Computed values

CsVCl6 (C2/m); r2SCAN; formation enthalpy: -1.50 eV atom⁻¹